Computed values

## zinc-blende boron nitride, Va_B defect, charge 0, spin 3/2, about Td symmetry, nucleus: B with 4 N at 1.56 Å, 2.97 Å from the atom with the most spin, mean of 6 alike
r2SCAN on HSE06 geometries results
remark: in a test radical the isotropic part was over 25% off the all-electron value
isotropic ¹¹B hyperfine coupling a: -0.47 MHz
axial ¹¹B hyperfine coupling b (A∥ = a + 2b): 0.35 MHz